Calculated properties

Zn2PN3 [Cmc21]; r²SCAN; bulk elastic modulus 195 GPa
AlRu₄Si₃ [I4/mmm, #139]; r²SCAN; bulk elastic modulus 269 GPa
Mn2TaSe6 [C2/m]; r2SCAN+rVV10; bulk elastic modulus 37 GPa
Sr2Ag2Sn [C2/c]; r²SCAN; bulk elastic modulus 44 GPa
OsCa₃LiO₆ [R-3c, #167]; r²SCAN; bulk elastic modulus 112 GPa
GaAgSeS [Cc, #9]; r2SCAN+rVV10; bulk elastic modulus 60 GPa
In₂PdSr [Cmcm, #63]; r²SCAN; bulk elastic modulus 52 GPa
ordered Ga₀.₅Al₁.₅O₃ [P-1, #2]; r²SCAN; bulk elastic modulus 199 GPa
CuPtNa [Imma, #74]; r2SCAN+rVV10; bulk elastic modulus 107 GPa
Hf₂AcN₃ [P6₃/mmc, #194]; r²SCAN; bulk elastic modulus 186 GPa
SnPa₂Sb₃ [P-4m2, #115]; r²SCAN; bulk elastic modulus 87 GPa
Ti₆CuN₄ [Cmcm, #63]; r²SCAN; bulk elastic modulus 227 GPa
Hf₃P [I-4, #82]; r²SCAN; bulk elastic modulus 143 GPa
AlGeSe [R-3m, #166]; r²SCAN; bulk elastic modulus 27 GPa
spinel Co₂CdO₄; r2SCAN+rVV10; bulk elastic modulus 216 GPa
Pd12Cu6Ga [R-3]; r²SCAN; bulk elastic modulus 176 GPa